Simulation summary

* ordered MgCuAs0.25P0.75 [I4mm, #107]: DFT (LDA) (remark: doubtful: it includes the strain energy of another functional's geometry) energy of mixing ΔE_mix (reference states: MgCuAs and MgCuP, both in space group P4/nmm) 3.931 meV atom⁻¹